## Ga2CdSe2S2 [C2]
r²SCAN+rVV10 results
shortest Ga–S distance: 2.29 Å
shortest Ga–Se distance: 2.40 Å
shortest Cd–S distance: 2.54 Å

## Rb2TeSe2 [Imm2]
r²SCAN+rVV10 shifted to the HSE06 gap results
refractive index at 589 nm for light polarized along a: 3.78
RI at 589 nm (along b): 2.02
refractive index at 589 nm for light polarized along c: 4.07

## La3CaN4 [Pm-3m]
r²SCAN results
net spin moment: 0.12 Bohr magnetons per atom

## NbYB4 [P6/mmm]
r²SCAN results
interband contribution to ε_2 at 0.5 eV: 22
interband contribution to ε_2 at 0.75 eV: 29
interband contribution to ε_2 at 1 eV: 32
interband contribution to ε_2 at 1.25 eV: 27
interband contribution to ε_2 at 1.5 eV: 25
interband contribution to ε_2 at 2 eV: 22

## Hf2PaLi3Se6 [C2/m]
r²SCAN results
D(E_F) with spin-orbit interaction: 0.34 per eV per atom

## BiPtTi6 [Pm-3]
r²SCAN results
D(E_F) with spin-orbit interaction: 0.69 per eV per atom

## AuCuPtLa2 [P21/m]
r²SCAN results
cell volume per atom: 23.8 Å³ per atom

## MoRb2I2Cl4 [I4/mmm]
r²SCAN+U+rVV10 results
Mo-site μ_spin magnitude (incl. SOC): 1.43 Bohr magnetons